According to SCAN0, Bi2NaO6Sc [R3, no. 146] (-3% biaxial strain in the (0001) plane) has a calculated VBM–CBM gap of 2.89 eV.
At the vdW-DF-C09 level, CdRhF6 [R-3] (on the lattice of HgRhF6) shows a calculated VBM–CBM gap of 0.00 eV.
According to MS0, ordered BaS0.5Te0.5 [R3m, no. 160] has a calculated VBM–CBM gap of 2.17 eV.
According to DD-r2SCANH, CdZn3S3Te [P3m1] (+1.5% uniaxial strain along [1-100], other dimensions held) has a calculated VBM–CBM gap of 1.53 eV.
According to PBEsol+DMFT, FeMo2NiTa2 [C2/m, no. 12] has a calculated VBM–CBM gap of 0.00 eV.
According to GLLB-SC, F8MgSrZn2 [Cmmm, no. 65] (+1.6% biaxial strain in the (001) plane) has a calculated VBM–CBM gap of 8.80 eV.
At the hybrid DFT (HSE06) level, 2H-vanadium ditelluride shows a calculated VBM–CBM gap of 0.36 eV.
According to WC, AgAu2CaZn2 [P-3m1, no. 164] has a calculated VBM–CBM gap of 0.00 eV.
At the DFT-LDA level, Pd3NaAg2O6 [P2/m] shows a calculated VBM–CBM gap of 0.00 eV.
At the optB88-vdW level, zinc selenide [P63/mmc, no. 194] shows a calculated VBM–CBM gap of 0.00 eV. In the lab, ZnSe (cubic, F-43m) shows a band gap of 2.8 eV.
At the DD-RSH-CAM level, ordered Ba2Si0.5Ge0.5Te2Se2 [Pm, no. 6] shows a calculated VBM–CBM gap of 2.05 eV.
According to HISS+SOC, In3GaP2Sb2 [Pmm2] has a calculated VBM–CBM gap of 0.63 eV.
According to DFT-LDA, ordered Mg0.5Cd0.5S0.5Se0.5 [P3m1, no. 156] (at 2 GPa) has a calculated VBM–CBM gap of 1.57 eV.
According to hybrid DFT (HSE06), Ni5Al3 [Cmmm] (+3% biaxial strain in the (010) plane) has a calculated VBM–CBM gap of 0.00 eV.
According to evGW0@r2SCAN, AlBNP [Pmc21, no. 26] (-1.5% biaxial strain in the (100) plane) has a calculated VBM–CBM gap of 1.73 eV.
According to HISS, Ba2Ga2AlSi [P-4m2] has a calculated VBM–CBM gap of 0.00 eV.